Computed values

According to r2SCAN, Rb2MgZn2Si2H10 (P-1) has a volume of 17.7 Å3/atom.
According to r2SCAN, Si$_{4}$O$_{7}$Te (P$\bar{6}$2c, hexagonal) has a volume of 20.8 Å3/atom.